Simulation summary

[r2SCAN-D4//ωB97X-D3(BJ)] gas-phase ion-pair formation e⁻ + InMe(nPr) → In(nPr)⁺ + CH3⁻ + e⁻ (remark: not checked against measurements): thermochemical threshold energy at 0 K = 7.98 eV
[r2SCAN on r2SCAN+rVV10 geometries] surface-hydroxylated (0001) α-Al2O3 (areal density of bridging OH = 15.3 nm⁻²), Cl atom (in HCl, which has no bond to the surface; bonded to H; accepting an H bond from O, donating an H bond to O) of reacted PCl3 (split into Cl2P (on O) and HCl (with H from the slab, with no bond to the surface)), adsorbate coverage of 0.73 per nm² (remark: other products may be lower): Bader charge of Cl (ground state) = -0.56 e, Bader charge of Cl (with the core hole, counting its charge) = 0.15 e, adsorbate's gain of Bader electrons with the core hole (which overstates the charge transfer) = 0.17
[CCSD(T)//ωB97X-D3(BJ)] gas-phase ion-pair dissociation e⁻ + GaCl2 → GaCl⁺ + Cl⁻ + e⁻ (remark: not checked against measurements): thermochemical threshold energy at 0 K = 8.37 eV
[r2SCAN + a Boltzmann size-effect model] D022 NbPd3, (101) surface orientation, in-plane transport direction orthogonal to [010], no grain boundaries, purely diffuse surface scattering (remark: not checked against measurements; its bulk resistivity comes from a calculation that missed its lab check): thin-film resistivity at 295 K (5 nm thick) = 36.8 μΩ cm, thin-film resistivity at 295 K (10 nm thick) = 27.8 μΩ cm, thin-film resistivity at 295 K (20 nm thick) = 22.8 μΩ cm
[PBE0-D3(BJ)//ωB97X-D3(BJ)] gas-phase dissociative electron attachment e⁻ + AlCl2(NMe2) → AlCl(NMe2) + Cl⁻ (remark: not checked against measurements): thermochemical threshold energy at 0 K = 1.44 eV
[B2GP-PLYP-D3(BJ)//ωB97X-D3(BJ)] gas-phase atomization of PbF to Pb + F (remark: not checked against measurements; an atom's spin-orbit lowering may be too small): bond dissociation energy at 0 K = 4.11 eV
[DFT (PBEsol)] polar orthorhombic (Pca21) HfO2 with In on 6.25% of the cation sites and compensating vacancies on 1.56% of the O sites, (001) film, -2% biaxial strain, one Hf30In2O63 SQS (remark: not checked against measurements): lattice constant a = 5.126 Å, lattice constant b = 4.927 Å, lattice constant c = 5.131 Å
[r2SCAN with semicore states] amorphous In-Ga-Zn oxide (In:Ga:Zn = 2:1:1), In atom (bonded to 6 O at 2.11 to 2.46 Å), defect-free, quenched sample 7 (remark: such values missed their lab check, which had only other elements; a learned potential made the glass): quadrupole coupling C_Q of ¹¹⁵In = 178 MHz
[DFT (r2SCAN)] a-In–Ga–Zn–O with cation ratio In:Ga:Zn = 2:3:1, metal with a share of the trapped electrons at interstitial H (charge -1; with two electrons trapped on metals) (remark: such values missed their lab check; a learned potential made the glass; some sites may ionize in a larger cell; some sites include a lasting rearrangement of the glass; most sites are probably less stable than at charge +1): size of the quadrupole coupling C_Q of ⁷¹Ga (mean over 7 sites where that is Ga) = 22.3 MHz, size of the quadrupole coupling C_Q of ⁷¹Ga (lowest of 7 sites where that is Ga) = 13.7 MHz, size of the quadrupole coupling C_Q of ⁷¹Ga (highest of 7 sites where that is Ga) = 38.4 MHz, scatter (1σ) of the size of the quadrupole coupling C_Q of ⁷¹Ga (over 7 sites where that is Ga) = 8.8 MHz
[transition-state theory on r2SCAN+rVV10] amorphous SiO2 film surface with an areal OH density of 4.1/nm², (dimethylamino)trimethylsilane adsorbed, simulation cell cross-section 1.45 nm² (remark: not checked against measurements; one patch of a glass that a learned potential made; the slab has a lower form): Arrhenius activation energy of molecular desorption (250 °C) = 1.00 eV, log10 of the prefactor of molecular desorption in s⁻¹ (250 °C) = 18.4, log10 of the rate constant of molecular desorption in s⁻¹ (150 °C) = 6.5, log10 of the rate constant of molecular desorption in s⁻¹ (250 °C) = 8.8, log10 of the rate constant of molecular desorption in s⁻¹ (350 °C) = 10.3, log10 of the rate constant of molecular desorption in s⁻¹ (450 °C) = 11.4
[HSE06 ΔSCF on r2SCAN geometries] amorphous In-Ga-Zn oxide (In:Ga:Zn = 3:1:2), O atom (neighbours Ga at 1.93 Å (which has 5 O), In at 2.13 Å (6 O), In at 2.16 Å (6 O), Zn at 2.31 Å (5 O)), defect-free, quenched sample 1 (remark: not checked against measurements; a learned potential made the glass): core-level O 1s binding-energy shift (relative to its element's mean in the defect-free film) = -0.01 eV
[DFT-LDA] Pca2₁ HfO2 with 6.25% Ce on the cation sites, (001) film, 0% biaxial strain, one Hf30Ce2O64 SQS (remark: not checked against measurements): lattice constant a = 5.200 Å, lattice constant b = 5.006 Å, lattice constant c = 5.027 Å